DFT results

Q: What does PBEsol on rescaled r2SCAN geometries give for an unsupported (111) film with a thickness of 3.11 nm, made of cubic iridium (Ir) (Fm$\bar{3}$m, no. 225) (14 atomic layers, with 7.8 O atoms/nm² adsorbed in an ordered layer on the top face, 300 K, current along [10-1]) (remark: not checked against measurements)?
A: The ballistic conductance per unit width at E − E$_F$ = -0.2 eV is 57.1 G₀/nm, the ballistic conductance per unit width at E − E$_F$ = -0.1 eV is 57.1 G₀/nm, the ballistic conductance per unit width at E − E$_F$ = +0.1 eV is 56.2 G₀/nm and the ballistic conductance per unit width at E − E$_F$ = +0.2 eV is 55.8 G₀/nm.

Task: estimate the RPBE on rescaled r2SCAN geometries result for an unsupported (111) film with a thickness of 0.88 nm, made of cubic rhodium (Rh) (Fm$\bar{3}$m, no. 225) (4 atomic layers, 300 K, current along [10-1]) (remark: not checked against measurements).
Answer: ballistic conductance per unit width 21.2 G₀/nm, Sharvin conductance per unit area 1.84 ×10¹⁵ S/m², area-normalized ballistic conductance relative to bulk 0.815 and conductivity relative to bulk at the same constant relaxation time 0.702